Q: What does DFT (r2SCAN) give for Ge_2O≡Ge dangling bond near the Ge(001)/GeO2 interface (0.9 Å into the Ge from interface 1, total charge 0, reaction: among the atoms of Ge-Cl + H2O, a step that breaks Ge-Cl and O-H and forms Ge-O, Ge-Cl, Ge-O and O-H) (remark: one path at one site in one model; may include a change elsewhere in the stack; not checked against measurements)?
A: The IS energy vs. isolated neutral passivated site + H2O(g) is -0.34 eV and the final-state energy minus the summed energies of the separate neutral passivated site and gas-phase H2O molecule is -0.52 eV.

Task: estimate the hybrid DFT (HSE06) result for unsaturated Si bond on an Si atom bonded to one Ge, one O and one Si near the interface of HfO2/SiO2 on Si0.5Ge0.5(001) with the in-plane lattice constant of Si (0.4 Å into the Si0.5Ge0.5 from interface 4, the lower (001) face of Si0.5Ge0.5 against SiO2, total charge 0, reaction: Si-H + H2O → Si-OH + H2) (remark: one path at one site in one model; the molecule starts bonded to another atom; not checked against measurements).
Answer: IS energy vs. isolated neutral passivated site + H2O(g) -1.16 eV

Q: What does r2SCAN+rVV10 give for a Ge dangling bond (backed by two Ge and one O) near the interface of Al2O3 on Ge(001) (0.3 Å into the Ge from interface 2, the lower (001) face of Ge against Al2O3, total charge 0, reaction: Ge-H + H2O → Ge-OH + H2) (remark: one path at one site in one model; not checked against measurements)?
A: The IS energy vs. isolated neutral passivated site + H2O(g) is -0.05 eV, the ΔETS relative to a lone neutral passivated DB and H2O gas is 1.62 eV and the final-state energy minus the summed energies of the separate neutral passivated site and gas-phase H2O molecule is 0.89 eV.

Q: What does DFT (r2SCAN) give for a •C≡Si_3 centre near the polar-face 4H-SiC/SiO2 interface (0.8 Å into the 4H-SiC from interface 2, the C face, (000-1), of 4H-SiC against SiO2, total charge 0, reaction: C-H + H2O → C-OH + H2) (remark: one path at one site in one model; not checked against measurements)?
A: The IS energy vs. isolated neutral passivated site + H2O(g) is -0.27 eV and the final-state energy minus the summed energies of the separate neutral passivated site and gas-phase H2O molecule is 2.06 eV.

Q: What does HISS give for a dangling bond of Si3≡Si• type near the Si(001)/HfSiO4 interface (0.5 Å into the Si from interface 2, the lower (001) face of Si against HfSiO4, total charge 0, reaction: Si-Cl + H2O → Si-OH + HCl) (remark: one path at one site in one model; not checked against measurements)?
A: The IS energy vs. isolated neutral passivated site + H2O(g) is -0.51 eV and the final-state energy minus the summed energies of the separate neutral passivated site and gas-phase H2O molecule is 0.87 eV.